DFT results

We ran LDA on AlGa2SbAs2 (space group Cm, no. 8) (-2% biaxial strain in the (001) plane) and found that its volume is 23 Å³/atom.

We ran LDA on ReB4 (space group Immm) and found that its density of states within about 0.2 eV of the Fermi level is 0.208 states/eV per atom.

When SiO2 (space group P1, no. 1) (-2.4% biaxial strain in the (001) plane) is calculated with non-SCC DFTB (tight binding), the energy relative to the unstrained cell is 3.161 meV/atom and the mean in-plane stress, positive in tension is -1.331 GPa.

We ran PET-OMat-S (machine-learned potential) on InAl2GaO6 (space group R3, no. 146) and found that its volume is 10 Å³/atom.

When ordered InP0.5As0.5 (space group Cm, no. 8) is calculated with AM05, the energy of formation is -0.2 eV/atom.

When Fe4Ti6Hf3As (space group P6_3/mmc, no. 194) is calculated with PBE, the net moment is 0.1 μB/atom.

We ran LDA on BiPbLi (space group F-43m, no. 216) and found that its density is 7.469 g/cm³, its mean distance to the nearest neighbour is 3.126 Å, its lattice constant a is 7.219 Å and its mean distance from the Pb site to its 4 nearest neighbours is 3.126 Å.

When LaSb2FeO6 (space group R3, no. 146) is calculated with SCAN, the largest spin moment on one atom is 4.075 μB.